Computed values

Crystal, Symmetry, Case, Method, Remark, "Change in relaxed work of separation per In atom (bulk-to-surface segregation energy, negative if embrittling) [eV]", Relative change in relaxed work of separation with respect to the pure crystal [%], Relaxed W_sep (total for the two surfaces) [J/m2]
Si, Fd-3m, "cleavage through a sheet of In on Si sites in the (111) plane, 1.95 In per nm² or 1 per 4 primitive cells of the plane, neutral cell, cut between atomic planes 2.36 Å apart", PBEsol on rescaled r²SCAN geometries, "not checked against measurements; may depend on the slab's thickness; less certain, as the guest may lift the face's reconstruction", -1.32, -14.5, 2.42